Simulation summary

crystal; case; theory; remark; minimum segregation energy over all sites, relative to an interstitial site in bulk Mo (negative if bound) [eV]
O at the Σ11 (113)[1-10] STGB in bcc Mo; A = 0.99 nm² per solute; RPBE; the same calculation in r2SCAN missed its lab check; -2.26